Computed values

Crystal & Symmetry & System & Theory & Remark & Result \\
\hline
gas-phase ion-pair formation e⁻ + SeMe(NHtBu) → SeMe⁻ + NHtBu⁺ (rearranged) + e⁻ & - & - & r2SCAN-D4//ωB97X-D3(BJ) & not checked against measurements & thermodynamic energy threshold E$_{thr}$ at 0 K 5.49 eV \\
layered hexagonal (held flat) GaN with Mg on 6.25% of the cation sites and Mo on 2.08% of the cation sites & - & stress-free, one quasi-random Ga44Mg3MoN48 cell & HSE06 on r2SCAN+rVV10 geometries & not checked against measurements & relative energy with respect to the wurtzite phase 415.0 meV per formula unit \\
Ti$_{2}$CN & I4$_{1}$/amd & interstitial Li atom, alloy with an ordered atomic arrangement & DFT (r2SCAN) & - & q$_{Bader}$(Li) 0.77 e; μ(Li) 0 μB; V$_{rel}$ 8.6 Å³; d$_{min}$(Li-N) 1.81 angstrom; d$_{min}$(Li-C) 1.92 angstrom; d$_{min}$(Li-Ti) 2.05 angstrom \\
germanium (Ge) & - & Ir at a substitutional site, most stable configuration of each charge state & DFT (r2SCAN) & the spin is unsure & P$_{min}$ (q = -1, E$_{F}$ at VBM), lowest principal value of the elastic dipole tensor P$_{ij}$ (P > 0 for expansion) -6.3 eV; intermediate principal value of the force dipole tensor (elastic dipole, positive for dilation of the crystal) in the -1 charge state, E$_{F}$ at the valence band top -5.0 eV; largest principal value of the elastic dipole tensor in charge state -1 with the Fermi level at the VBM (positive for lattice expansion) 8.1 eV \\